Calculated properties

| crystal | case | functional | remark | result |
|---|---|---|---|---|
| the aqueous cleavage of the Si-O bond of SiF3-OTi(OH)3 (a cluster model of a silicate of Ti) by HF2⁻ | 3 further explicit waters, etchant at 1 mol/L, associative path | ωB97M-V/SMD//B3LYP-D4 | this method missed its lab check; the change with temperature is unreliable; the metal has fewer neighbors than in many solids, so may react far more easily than its film; the metal may hold too few waters; forms with a further bridge, which can be much lower, were left out | Gibbs free energy barrier at 80 °C (largest rise from the reactants or any preceding minimum) 63.7 kJ/mol; log10 of the per-bond transition state theory rate in s⁻¹ at 80 °C in 1 M etchant 3.5 |
| aqueous oxidation of the Ge-Ge bond of GeH-Ge at a corner of a ten-atom cage cut from germanium and capped with H, as on a (111) face (a cluster model of germanium) by HO2⁻ | reactants plus 3 explicit H2O, etchant conc. 1 M, multistep oxidative route | ωB97M-V/SMD//B3LYP-D4 | this method missed its lab check; the change with temperature is unreliable; ωB97M-V's barriers for Ge and SiGe are far above those from measured etch rates | Gibbs free energy barrier at 80 °C (largest rise from the reactants or any preceding minimum) 128.0 kJ/mol; log10 of the per-bond transition state theory rate in s⁻¹ at 80 °C in 1 M etchant -6.1 |
| aqueous-phase reaction of HF2⁻ and NH4⁺ with the silicon cluster model Si(SiH3)2F-SiH3 that breaks the Si–Si bond | 3 extra explicit H2O, [preassociated etchant] = 1 M, associative mechanism | ωB97M-V/SMD//B3LYP-D4 | this method missed its lab check; the change with temperature is unreliable | Gibbs free energy barrier at 80 °C (largest rise from the reactants or any preceding minimum) 96.9 kJ/mol; per-bond log10 TST rate (rate in s⁻¹) for 1 M preassociated etchant at T = 80 °C -1.5 |
| the aqueous cleavage of the Si-O bond of Si(OH)F2-OSiH3 (a cluster model of SiO2) by OH⁻ | 4 further explicit waters, etchant at 1 mol/L, associative path | ωB97M-V/SMD//B3LYP-D4 | this method missed its lab check; the change with temperature is unreliable | Gibbs free energy barrier at 80 °C (largest rise from the reactants or any preceding minimum) 65.2 kJ/mol; log10 of the per-bond transition state theory rate in s⁻¹ at 80 °C in 1 M etchant 3.2 |
| aqueous cleavage of the Ga-O bond of Ga(OH)2(H2O)-OSn(OH)3 (a cluster model of an oxide of In, Ga, Zn or Sn, such as IGZO or ITO) by HF2⁻ | 3 added explicit waters, c(etchant) = 1 mol/L, via initial addition of the new group to the metal | ωB97M-V/SMD//B3LYP-D4 | this method missed its lab check; the change with temperature is unreliable; the metal has fewer neighbors than in many solids, so may react far more easily than its film; the metal may hold too few waters; ωB97M-V's barriers on metals are below measured ones; forms with a further bridge, which can be much lower, were left out | Gibbs free energy barrier at 80 °C (largest rise from the reactants or any preceding minimum) 36.6 kJ/mol; log10 of the per-bond transition state theory rate in s⁻¹ at 80 °C in 1 M etchant 7.4 |
| aqueous cleavage of the Si-O bond of Si(OSi(OH)3)F2-OSi(OH)3 (a cluster model of SiO2) by water (helped by H3PO4) | with 3 extra explicit water molecules and 1 M etchant, via an associative route | ωB97M-V/SMD//B3LYP-D4 | this method missed its lab check; the change with temperature is unreliable | Gibbs free energy barrier at 80 °C (largest rise from the reactants or any preceding minimum) 66.2 kJ/mol; log10 of the per-bond transition state theory rate in s⁻¹ at 80 °C in 1 M etchant 3.1; Gibbs free energy barrier at 160 °C (largest rise from the reactants or any preceding minimum) 86.2 kJ/mol; log10 of the per-bond transition state theory rate in s⁻¹ at 160 °C in 1 M etchant 2.6 |
| cleavage of the Ge-N bond by aqueous F⁻ in the GeF3-NHGe(OH)3 cluster model of an oxidized Ge nitride surface | with 3 extra explicit water molecules and 1 M etchant, via an associative route | ωB97M-V/SMD//B3LYP-D4 | this method missed its lab check; the change with temperature is unreliable | Gibbs free energy barrier at 80 °C (largest rise from the reactants or any preceding minimum) 48.8 kJ/mol; log10 of the per-bond transition state theory rate in s⁻¹ at 80 °C in 1 M etchant 5.6 |
| oxidation of the Si-Si bond in the silicon cluster model Si(SiH3)(OH)2-SiH3 by Cl2 in aqueous solution | 3 extra explicit waters, c(etchant) = 1 mol/L, oxidation in one step | ωB97M-V/SMD//B3LYP-D4 | this method missed its lab check; the change with temperature is unreliable | Gibbs free energy barrier at 80 °C (largest rise from the reactants or any preceding minimum) 79.6 kJ/mol; log10 of the per-bond transition state theory rate in s⁻¹ at 80 °C in 1 M etchant 1.1 |
| aqueous cleavage of the Si-H bond of Si-H at a corner of a ten-atom cage cut from silicon and capped with H, as on a (111) face (a cluster model of silicon) by F⁻ with NH4⁺ | 3 extra explicit H2O, [preassociated etchant] = 1 M, associative mechanism | ωB97M-V/SMD//B3LYP-D4 | this method missed its lab check; the change with temperature is unreliable | Gibbs free energy barrier at 80 °C (largest rise from the reactants or any preceding minimum) 143.7 kJ/mol; per-bond log10 TST rate (rate in s⁻¹) for 1 M preassociated etchant at T = 80 °C -8.4 |
| aqueous H2SO5 oxidation of the Si-C bond in a Si(OH)F2-CH3 cluster representing low-k SiCOH | 3 additional explicit water molecules, 1 M preassociated etchant, stepwise oxidation | ωB97M-V/SMD//B3LYP-D4 | this method missed its lab check; the change with temperature is unreliable; B3LYP-D4 and ωB97M-V disagree, so the saddle may be misplaced; probably too high, as this functional overestimates saddles with a long O-O bond | Gibbs free energy barrier at 80 °C (largest rise from the reactants or any preceding minimum) 164.1 kJ/mol; per-bond log10 TST rate (rate in s⁻¹) for 1 M preassociated etchant at T = 80 °C -11.4; Gibbs free energy barrier at 130 °C (largest rise from the reactants or any preceding minimum) 173.5 kJ/mol; per-bond log10 TST rate (rate in s⁻¹) for 1 M preassociated etchant at T = 130 °C -9.6 |
| NH4⁺-assisted cleavage by F⁻ of the Ge–Si bond in a GeH(SiH3)2-SiH3 cluster representing SiGe in water | with 3 extra waters treated explicitly, 1 mol L⁻¹ preassembled etchant, direct pathway involving no adduct | ωB97M-V/SMD//B3LYP-D4 | this method missed its lab check; the change with temperature is unreliable; ωB97M-V's barriers for Ge and SiGe are far above those from measured etch rates | Gibbs free energy barrier at 80 °C (largest rise from the reactants or any preceding minimum) 184.0 kJ/mol; per-bond log10 TST rate (rate in s⁻¹) for 1 M preassociated etchant at T = 80 °C -14.4 |
| the aqueous cleavage of the Sc-O bond of Sc(OH)2(H2O)-OSi(OH)3 (a cluster model of a silicate of Sc) by HF2⁻ | 3 further explicit waters, etchant at 1 mol/L, a path on which the metal first binds the new group | ωB97M-V/SMD//B3LYP-D4 | this method missed its lab check; the change with temperature is unreliable; the metal has fewer neighbors than in many solids, so may react far more easily than its film; the metal may hold too few waters; ωB97M-V's barriers on metals are below measured ones; forms with a further bridge, which can be much lower, were left out | Gibbs free energy barrier at 80 °C (largest rise from the reactants or any preceding minimum) 47.3 kJ/mol; log10 of the per-bond transition state theory rate in s⁻¹ at 80 °C in 1 M etchant 5.9 |